Simulation summary

crystal & case & method & remark & result \\
\hline
OH-covered a-InGaZnO$_{4}$ with 6.9 OH sites per nm² & reaction OH* + NH3 → NH2* + H2O (surface group's replacement), computational cell spanning 1.16 nm^2 & r²SCAN+rVV10 & one patch of a glass that a learned potential made & Δμ$_{z}$ per cell (z outward, surface after the step minus surface before, any gaseous product removed) 0.19 e Å \\
β-Si3N4(0001) with 6.0 F and 6.0 NH per nm² & etch step (*N)SiF3 + HF(g) + HF(g) → *NH + HF(g) + SiF4(g) (HF breaking the last Si-N back bond, with a second HF as the proton's relay; once the site has reacted with 2 HF), 1.50 nm² cell & r²SCAN+rVV10 & - & outward surface dipole change per cell from before to after the step, with any gas-phase product removed 0.25 e Å \\
bare rutile SnO2(110) & etch step PF3(g) → F (on 1 Sn) + PF2 (on 1 O and 1 Sn) (PF3 breaking its P-F bond), 1.29 nm² cell & r²SCAN+rVV10 & sensitive to the slab's thickness & dipole change Δμ per cell along the outward surface normal (adsorbed-product state minus starting surface) 0.03 e Å \\
bare (110) face of InP & reaction H2S(g) → SH* + H* (dissociative adsorption; SH goes to the In atom and H to the P atom) at two top atoms that face each other across a trough (bare In and bare P), computational cell spanning 1.47 nm^2 & r²SCAN+rVV10 & - & transition-state shift in the cell's outward dipole with respect to the surface before the reaction step -0.05 e Å; change in the outward cell dipole on forming the adsorbed products, relative to the surface before the step -0.23 e Å \\
H/Ge(100)-(2×1) with H-Ge-Ge-H dimers & etch step (*Ge)2(*GeH)Ge• + PF5(g) → (*Ge)2(*GeH)GeF + PF4(g) (the dangling bond taking F from PF5), lateral cell size: 1.28 nm² & r²SCAN+rVV10 & a state is metallic, and so sensitive to the k-mesh; other bonds change too & difference in outward supercell dipole between the transition state and the starting surface (TS minus surface) -0.66 e Å; q$_{Hirshfeld}$(reacting Ge, TS) 0.10 e; q$_{Hirshfeld}$(reacting P, TS) 0.45 e; q$_{Hirshfeld}$(reacting F, TS) -0.31 e \\
α-cristobalite SiO2(101) with 4.9 single silanols per nm² & etch step (*NH)SiF(CH3)2 + HCl(g) → *NH2 + SiClF(CH3)2(g) (HCl breaking the last Si-N back bond), 1.63 nm² cell & r²SCAN+rVV10 & - & outward surface dipole change per cell from before to after the step, with any gas-phase product removed -0.25 e Å \\
F-terminated Si$_{0.5}$Ge$_{0.5}$(100)-(2×1) with one F per dimer atom & etch step H(g) → H (on the site's neighbour Si), with the surface's Si-Si parted (the first reaction of H• near the Si-Si back bond of (*Ge)(*GeF)(*Si)SiF), near the site: one Si that starts bonded to Si at 2.35, Si at 2.36, Si at 2.37 and Ge at 2.40 Å, 1.22 nm² cell & r²SCAN+rVV10 & one random arrangement of the alloy & dipole change Δμ per cell along the outward surface normal (adsorbed-product state minus starting surface) -0.06 e Å \\
bare (11$\bar{2}$0) face of GaN & reaction Zn(C2H5)2(g) → ZnC2H5* + C2H5* (dissociative adsorption; ZnC2H5 goes to the N atom and C2H5 to the Ga atom) at two bonded surface atoms (bare Ga and bare N), computational cell spanning 1.14 nm^2 & r²SCAN+rVV10 & - & change in the outward cell dipole on forming the adsorbed products, relative to the surface before the step 0.24 e Å \\
4H-SiC(11$\bar{2}$0) surface covered with H atoms & reaction Al(CH3)3(g) + H* → Al(CH3)2* + CH4(g) (exchange with a surface group; the two bonds swap partners) at a surface Si atom, computational cell spanning 1.07 nm^2 & r²SCAN+rVV10 & - & transition-state shift in the cell's outward dipole with respect to the surface before the reaction step 0.06 e Å; Δμ$_{z}$ per cell (z outward, surface after the step minus surface before, any gaseous product removed) 0.01 e Å \\
Si(100)-(2×1), with one H on each dimer atom & reaction Si-H* + Al(OMe)3 → Si-Al(OMe)2* + MeOH (ligand exchange on a hydrogen-ended surface), 1.18 nm² cell & r²SCAN+rVV10 & - & transition-state shift in the cell's outward dipole with respect to the surface before the reaction step 0.19 e Å; net charge on the reacting Si atom from Hirshfeld population analysis of the transition state -0.01 e; net charge on the reacting H atom from Hirshfeld population analysis of the transition state 0.03 e; net charge on the reacting Al atom from Hirshfeld population analysis of the transition state 0.50 e; net charge on the reacting O atom from Hirshfeld population analysis of the transition state -0.19 e; Δμ$_{z}$ per cell (z outward, surface after the step minus surface before, any gaseous product removed) 0.09 e Å \\